Calculated properties

Calculations on FeB-type LaSi with SCAN yield a heat of formation of -0.77 eV atom⁻¹. As measured, LaSi (Pnma) has a formation enthalpy of -130 kJ/mol, or -0.65 eV/atom (298 K).
With PBE+D3, we obtain for CsCl-type LuPd (space group Pm-3m) a heat of formation of -0.90 eV atom⁻¹.
Calculations on Fe3Al2Si3O12 (space group Ia-3d) with r2SCAN+D4 yield a heat of formation of -2.62 eV atom⁻¹. Experiment gives it a formation enthalpy of -2.7343 eV/atom (almandine, 298 K).
Calculations on BaAl4Se7 (space group Pc) with PBE+D3 yield a heat of formation of -1.08 eV atom⁻¹.
Calculations on ZnS2 (space group Pa-3) with HSE06+D3 yield a heat of formation of -0.56 eV atom⁻¹.
With r2SCAN0, we obtain for AgAsSe2 (space group R-3m) a heat of formation of -0.07 eV atom⁻¹. In experiments on AgAsSe2 (phase not stated), the formation enthalpy is -54.4 kJ/mol (298 K, EMF).
Calculations on L21 Ni2ZrAl (structure relaxed at the r²SCAN level) with RPA (remark: from hcp Zr) yield a heat of formation of -0.58 eV atom⁻¹.
Calculations on NdTe2 (space group P4/nmm) with AM05 yield a heat of formation of -1.27 eV atom⁻¹.